[vdW-DF2] Zn5SeTe4 (I-4m2), (100) surface, 8.5 Å film: ionization potential = 5.49 eV